First-principles data

HSE06 gives rhombohedral KNaCr2O4 [R-3m] a narrowing of the HSE06 gap on aligning the spins of 0.57 eV and a HSE06 gap with parallel spins of 4.22 eV.